PET-MAD-S 1.6 (machine-learned potential) predicts that Hg4SSeTe2 (P-42m) has a G_Hill of 12.42 GPa, a Young's modulus E in the Hill approximation of 34.05 GPa, a C11 of 52.56 GPa, a C12 of 39.82 GPa, a C13 of 39.26 GPa and a C33 of 52.78 GPa. PET-OMat-S+D3(BJ) (machine-learned potential) gives Li2Ba2PAs (P-6m2, No. 187) a G_Hill of 29.81 GPa, a Young's modulus E in the Hill approximation of 71.90 GPa, a C11 of 83.38 GPa, a C12 of 17.19 GPa, a C13 of 26.73 GPa and a C33 of 60.42 GPa. PET-OMat-S (machine-learned potential) gives In3Al2P3Sb2 (R3m, No. 160) a G_Hill of 26.82 GPa, a Young's modulus E in the Hill approximation of 68.62 GPa, a C11 of 88.88 GPa, a C12 of 33.13 GPa, a C13 of 28.99 GPa and a C33 of 107.0 GPa. Stillinger-Weber (force field) predicts that Cd3ZnTe4 (Pmm2, No. 25) has a G_Hill of 20.08 GPa, a Young's modulus E in the Hill approximation of 52.44 GPa, an ω_max(Γ) of the simulation cell of 257.9 cm⁻¹, an isotropic Poisson ratio (VRH) of 0.306, a longitudinal sound velocity vl (polycrystalline) of 3.509 km/s and a vt (polycrystal) of 1.855 km/s. PET-OMat-S (machine-learned potential) gives La6Sb2Se3S (C2) a G_Hill of 29.68 GPa, a Young's modulus E in the Hill approximation of 76.72 GPa, an isotropic Poisson ratio (VRH) of 0.292, a longitudinal sound velocity vl (polycrystalline) of 4.049 km/s, a vt (polycrystal) of 2.193 km/s and a Debye temperature ΘD from the average sound velocity of 234.0 K. PET-OMAD-S (machine-learned potential) gives Sc2CuAl (Amm2, No. 38) a G_Hill of 37.91 GPa, a Young's modulus E in the Hill approximation of 97.80 GPa, an isotropic Poisson ratio (VRH) of 0.290, a longitudinal sound velocity vl (polycrystalline) of 5.629 km/s, a vt (polycrystal) of 3.061 km/s and a Debye temperature ΘD from the average sound velocity of 384.3 K. PET-OMat-S (machine-learned potential) gives CrCu3 (Pm-3m, No. 221) a G_Hill of 38.05 GPa, a Young's modulus E in the Hill approximation of 102.0 GPa, an ω_max(Γ) of the simulation cell of 266.7 cm⁻¹ and an isotropic Poisson ratio (VRH) of 0.340. PET-OMat-S (machine-learned potential) gives PbSi6C (P3m1) a G_Hill of 12.68 GPa, a Young's modulus E in the Hill approximation of 35.13 GPa, a C11 of 87.72 GPa, a C12 of 32.45 GPa, a C13 of 29.55 GPa and a C33 of 99.97 GPa. PET-OMat-S (machine-learned potential) predicts that SrSnSO6 (P312, No. 149) has a G_Hill of 54.97 GPa, a Young's modulus E in the Hill approximation of 140.0 GPa, a C11 of 242.1 GPa, a C12 of 108.2 GPa, a C13 of 44.00 GPa and a C33 of 127.0 GPa. PBEsol gives MgAu2SiTe4 (I-42m, No. 121) a G_Hill of 14.64 GPa, a Young's modulus E in the Hill approximation of 40.15 GPa, a C11 of 64.89 GPa, a C12 of 49.84 GPa, a C13 of 44.85 GPa and a C33 of 59.97 GPa. PET-OMat-S (machine-learned potential) predicts that Ag5Cu3 (P4/mmm) has a G_Hill of 26.95 GPa, a Young's modulus E in the Hill approximation of 74.19 GPa, a C11 of 131.7 GPa, a C12 of 73.72 GPa, a C13 of 93.99 GPa and a C33 of 111.9 GPa. PBEsol gives ScAgIn2 (Fm-3m) a G_Hill of 16.73 GPa, a Young's modulus E in the Hill approximation of 46.49 GPa, a C11 of 88.26 GPa, a C12 of 60.92 GPa, a C44 of 19.15 GPa and an isotropic Poisson ratio (VRH) of 0.389. PET-MAD-S 1.6 (machine-learned potential) gives Mg2KGaS4 (I-42m, No. 121) a G_Hill of 16.59 GPa, a Young's modulus E in the Hill approximation of 43.98 GPa, a C11 of 99.10 GPa, a C12 of 41.97 GPa, a C13 of 36.52 GPa and a C33 of 33.13 GPa. SevenNet-l3i5 (machine-learned potential) gives BiAlF6 (R-3, No. 148) a G_Hill of 21.35 GPa, a Young's modulus E in the Hill approximation of 41.09 GPa, a C11 of 36.83 GPa, a C12 of -17.19 GPa, a C13 of 11.56 GPa and a C33 of 56.04 GPa. PBEsol gives AgSbS (Pnma, No. 62) a G_Hill of 12.39 GPa, a Young's modulus E in the Hill approximation of 34.36 GPa, an isotropic Poisson ratio (VRH) of 0.386, a longitudinal sound velocity vl (polycrystalline) of 3.471 km/s, a vt (polycrystal) of 1.494 km/s and a Debye temperature ΘD from the average sound velocity of 169.4 K. LDA predicts that In2GaAlSb4 (P-4m2, No. 115) has a G_Hill of 26.83 GPa, a Young's modulus E in the Hill approximation of 68.52 GPa, a C11 of 91.82 GPa, a C12 of 23.39 GPa, a C13 of 38.93 GPa and a C33 of 74.85 GPa.